{"formula": "decomposition of surface-bound AlHCl2 to surface-bound AlHCl and chlorine adatom on Ru(0001)", "xc": "optB88-vdW//rev-vdW-DF2", "remark": "the same calculation in rev-vdW-DF2 missed its lab check; the saddle is mainly another motion than the bond's breaking", "E_a from the adsorbed reactant [eV]": 0.10, "TS energy vs. gas-phase reactant [eV]": -2.75}